DFT results

| Compound | System | Functional | Remark | Quadrupole coupling C_Q of ²H [MHz] | Field-gradient asymmetry η |
|---|---|---|---|---|---|
| a-InGaZnO4 (cooling rate 270 K/ps) | H atom (of a hydroxyl; nearest O at 1.000 and 1.62 Å; its O has Zn at 1.98 Å (which has 4 O), Zn at 2.03 Å (4 O), In at 2.31 Å (4 O)) at interstitial H (charge -1; as a hydroxyl; nearest metals Zn at 2.5 Å, Ga at 2.6 Å, Zn at 2.6 Å, Ga at 2.8 Å and In at 2.8 Å) | r²SCAN | such values missed their lab check, which had only other elements; a learned potential made the glass; it may ionize in a larger cell; metals trap two of the electrons, and in HSE06 such forms are almost never as stable as charge +1 | 0.190 | 0.04 |